Within hybrid DFT (HSE06), CsCaAsO₄ [P2₁/m] is found to have a calculated band gap Eg of 5.8 eV.

CrFe₂Zn [Cmmm] was studied in DFT (r2SCAN), where its calculated band gap Eg equals 0.0 eV.